Computed values

V2Mn3Al (Cmmm), ε_[100] = -0.8%, uniaxial by r2SCAN+rVV10 (remark: doubtful) -> magnetic moment per atom 0.67 μB per atom
L10 MnPd (P4/mmm) by optB88-vdW (remark: not the ground state) -> magnetic moment per atom 2.20 μB per atom
CrIr3 (Pm-3m), +1.5% (110) biaxial strain by DFT (LDA) -> magnetic moment per atom 0.28 μB per atom
NaFeO3 (R-3) by BEEF-vdW -> magnetic moment per atom 0.00 μB per atom
ZrV2S3Se3 (P3m1) by DFT (LDA) -> magnetic moment per atom 0.19 μB per atom
Bi3FeO (Pm-3m) by DFT (r2SCAN) (remark: not the ground state; doubtful) -> magnetic moment per atom 0.52 μB per atom
cubic MnZrF6 (Fm-3m) by PBE0 -> magnetic moment per atom 0.62 μB per atom
CaNi2Sn2O7 (I4/mmm) by DFT (r2SCAN) (remark: not the ground state) -> magnetic moment per atom 0.33 μB per atom
MnIrCoGe (F-43m), external pressure of 12 GPa by PBEsol+SOC -> magnetic moment per atom 1.24 μB per atom
NbVF6 (I4/mmm), +1.5% biaxial strain in the (001) plane by hybrid DFT (HSE06) -> magnetic moment per atom 0.00 μB per atom
B20 manganese silicide (P213) by hybrid DFT (HSE06) -> magnetic moment per atom 1.28 μB per atom [expt.: saturation moment per atom 0.2 μB (below Curie temperature)]
dimanganese nitride (Pnnm) by r2SCAN+rVV10 -> magnetic moment per atom 1.66 μB per atom
rutile VO2 (P42/mnm), +2% uniaxial strain along [110] by hybrid DFT (HSE06) -> magnetic moment per atom 0.33 μB per atom
MnFeAs4 (P2/m) by DFT (r2SCAN) (remark: doubtful: it relaxed to a cell whose proportions differ from the given one's by over 8%) -> magnetic moment per atom 0.34 μB per atom
Mn4HgSeTe4 (I-4) by DFT (r2SCAN) (remark: not the ground state) -> magnetic moment per atom 2.00 μB per atom
1T-vanadium(IV) telluride (P-3m1), +2.25% [1-100]/[11-20] shear strain by DFT (r2SCAN) -> magnetic moment per atom 0.43 μB per atom
Ru5Pb3 (Cmmm) by DFT (r2SCAN) -> magnetic moment per atom 0.47 μB per atom
SrPdMnSiGe (C2) by hybrid DFT (HSE06) -> magnetic moment per atom 0.81 μB per atom
AlB2-type manganese diboride, ε_[1-100] = +1.5%, uniaxial by DFT (r2SCAN) -> magnetic moment per atom 0.00 μB per atom [expt.: unstrained MnB2 (AlB2 type, P6/mmm): saturation moment per atom 0.0833 μB (bulk magnetic measurements)]
BaNi3Li2 (P6/mmm), lattice fixed to that of BaNi3Zn2 by rev-vdW-DF2 -> magnetic moment per atom 0.00 μB per atom
CoPtF6 (R-3), +1.6% (10-10) biaxial strain, out-of-plane dimension fixed by r2SCAN+rVV10 -> magnetic moment per atom 0.38 μB per atom
NbAlCo4 (F-43m) by DFT-PBEsol -> magnetic moment per atom 0.07 μB per atom
DyTi2Co2 (I4/mmm), -1.5% uniaxial strain along [100] by DFT-PBEsol -> magnetic moment per atom 0.97 μB per atom
MnCo2Al3 (P4/mmm) by DFT (r2SCAN) (remark: doubtful) -> magnetic moment per atom 0.28 μB per atom